Task: estimate the r2SCAN result for CuTaGe [I4/mmm].
Answer: D(E) averaged from about 0.2 eV below to about 0.2 eV above E_F 0.241 states/eV per atom, ρ × λ (directional average) 25.85 10⁻¹⁶ Ω m² and basal-plane resistivity scaling figure of merit (ρ_0λ) 23.09 10⁻¹⁶ Ω m²

Q: What does LDA give for RbIn₂ [Imma]?
A: The atomic volume is 31.2 Å³ per atom.

Task: estimate the r2SCAN result for MgTe [F-43m].
Answer: static k value 7.3
When MgTe (β, wurtzite, P63mc) is measured, the static permittivity is 6.1.

Task: estimate the LDA result for ordered PbGe₀.₅Si₀.₅ [P3m1].
Answer: D(E) averaged from about 0.2 eV below to about 0.2 eV above E_F 0.372 states/eV per atom

Q: What does GAM give for PbCdSn₂Se₄ [P2/m]?
A: The min. optical phonon freq. at Γ (imag. as negative) is -61.44 1/cm.

Q: What does MACE-MPA-0+D3(BJ) (machine-learned potential) give for Na₂Ga₂OSe₃ [C2]?
A: The E_form is -1.15 eV/atom.

Q: What does mBEEF give for TaMoW₂ [Fm3̄m] (fixed TaNbW₂ cell)?
A: The D(E) averaged from about 0.2 eV below to about 0.2 eV above E_F is 0.381 states/eV per atom and the ⟨v_F⟩ is 7.997 10⁵ m/s.

Q: What does MACE-MPA-0 (machine-learned potential) give for BaLa₂Pt [R3m]?
A: The elastic stiffness coefficient c44 is 7.55 GPa, the ν_H is 0.304, the v_L (polycrystal) is 2.271 km s⁻¹, the transverse elastic wave velocity in the polycrystal is 1.204 km s⁻¹ and the Debye temperature Θ_D from the average sound velocity is 115.9 K.

Task: estimate the optB86b-vdW result for LuAl [Pm-3m] (+1.6% uniaxial strain along [001]).
Answer: min. optical phonon freq. at Γ (imag. as negative) 232.7 1/cm

Q: What does r2SCAN-L give for TaNb₂ [Fd3̄m]?
A: The D(E) averaged from about 0.4 eV below to about 0.4 eV above E_F is 0.970 states/eV per atom.

Q: What does HSE06 give for BaAlF₆ [Fm3̄m]?
A: The calculated band-gap energy is 0.00 eV.

Q: What does PBEsol give for BaYAgSe3 [Cmcm]?
A: The E_form is -1.58 eV/atom.

Task: estimate the N12-SX result for CsCl-type CoGa (under biaxial strain of +2% in the (111) plane).
Answer: calculated band-gap energy 0.00 eV

Task: estimate the HSE06+D3(BJ) result for TiWS₂Se₂ [P3̄m1] (at a pressure of 6 GPa).
Answer: min. optical phonon freq. at Γ (imag. as negative) 62.00 1/cm

Task: estimate the rev-vdW-DF2 result for NiAu₃ [P4/mmm] (under biaxial strain of -1.5% in the (001) plane).
Answer: D(E) averaged from about 0.2 eV below to about 0.2 eV above E_F 0.603 states/eV per atom and ⟨v_F⟩ 5.074 10⁵ m/s

Q: What does HSE06 give for Ba₂InAlO₅ [Imma]?
A: The calculated minimum direct band gap is 3.264 eV.

Task: estimate the PBEsol result for KNaAu2Te2 [Amm2] (remark: doubtful: it relaxed to a cell whose proportions differ from the given one's by over 8%; without LO-TO splitting).
Answer: highest-frequency Γ mode without LO–TO splitting 197 1/cm

Q: What does PBEsol give for barium zinc oxide (BaZnO₂) [P3₁21] (-3% [11̄00] uniaxial strain) (remark: without LO-TO splitting)?
A: The highest-frequency Γ mode without LO–TO splitting is 632 1/cm.

Task: estimate the PBEsol result for AuCoSe2 [P63/mmc].
Answer: atomic volume 19.0 Å³ per atom

Task: estimate the HISS result for CuGeAs₂ [I4̄2d].
Answer: D(E) averaged from about 0.2 eV below to about 0.2 eV above E_F 0.400 states/eV per atom

Task: estimate the LDA result for Ti₅Si [Cmmm] (remark: doubtful: it includes the strain energy of another functional's geometry).
Answer: E_form -0.29 eV/atom

Q: What does r2SCAN+D3(BJ) give for AuAsSe [Cm] (fixed AuAsTe cell)?
A: The nearest-neighbor distance averaged over all atoms is 2.439 Å and the average of the 7 shortest interatomic distances from the Se site is 3.066 Å.

Q: What does LDA give for ordered AlAs₀.₅Sb₀.₅ [R3m] (+3% [0001] uniaxial strain)?
A: The calculated band-gap energy is 0.21 eV.

Q: What does PET-OMat-S (machine-learned potential) give for CaYCuZn [F4̄3m]?
A: The atomic volume is 22.4 Å³ per atom.